Calculated properties

Calculations on a shorted metal-ferroelectric-metal structure of Pca2_1 Hf0.5Zr0.5O2(001) with N-terminated TiN(111) as top and bottom electrodes (8 cation planes thick, ordered alloy, rock-salt TiN strained to fit the film, abrupt single-domain model, polarization counted from cubic fluorite, with 1/2 O added and 1/2 H added for each outermost cation at its top interface, polarized away from the top interface) with LDA on r2SCAN+rVV10 geometries (remark: not checked against measurements; an electrode reconstructed; an electrode reconstructed in the reference capacitor; includes any change in the interface's reconstruction) yield a stoichiometric-to-hydroxylated interface energy change, referenced to O2 and H2 at 0 K, uncorrected of -3.94 eV per OH added.